Simulation summary

r2SCAN gives the (321) face of AcZn intermetallic (Pm$\bar{3}$m, No. 221) a surface energy of 0.83 J/m2.

r2SCAN predicts that CaAu$_{4}$Cd$_{2}$ intermetallic (I4/mmm, No. 139) has an energy of formation of -0.49 eV/atom.

r2SCAN gives Ra$_{2}$Mg$_{16}$Ga intermetallic (R3m, No. 160) a net moment of 0.00 μB/atom.

HSE06 predicts that MgGeTeO6 (P-31c) has a calculated least direct gap of 4.88 eV.